Q: What does r2SCAN give for TiCu₃ (space group P4/nmm, #129)?
A: The magnetic moment is 0.00 μB per atom.

Q: What does r2SCAN give for Sc₆As₅S (space group C2/m, #12)?
A: The magnetic moment is 0.00 μB per atom.

Q: What does r2SCAN give for Ti₅Se (space group C2/m, #12)?
A: The magnetic moment is 0.00 μB per atom.

Task: estimate the r2SCAN result for Nb₄FeP (space group I422, #97).
Answer: magnetic moment 0.00 μB per atom

Q: What does r2SCAN give for Cs12RhIr3F28 (space group Immm) (remark: the magnetic order is undecided)?
A: The magnetic moment is 0.09 μB per atom.

Q: What does LDA give for TaMoN (space group P4/nmm)?
A: The magnetic moment is 0.00 μB per atom.

Q: What does r2SCAN give for AlTa₂O₆ (space group Cmmm, #65)?
A: The magnetic moment is 0.00 μB per atom.

Q: What does r2SCAN give for Zn₇Ta₈WO₂₈ (space group P1, #1) (remark: the magnetic order is undecided)?
A: The magnetic moment is 0.05 μB per atom.